Crystal & Space group & Case & Method & Remark & Result \\
\hline
Zn$_3$Cu$_2$Y & P6/mmm, No. 191 & - & mBEEF & - & density of states within about 0.4 eV of the Fermi level 0.437 states/eV per atom \\
Au$_6$HfMg$_5$ & C2/m, No. 12 & - & DFT (PBEsol) & - & energy of formation -0.58 eV/atom \\
ZrRuP & P31m & neutral Zr vacancy, 27-atom cell, from the pure elements & SCAN & doubtful: it includes the strain energy of another functional's geometry & defect formation energy 3.12 eV \\
Hg$_2$NaKBr$_6$ & R-3, No. 148 & - & EV93 & doubtful & hole mass (harmonic mean over directions) 1.927 m_e \\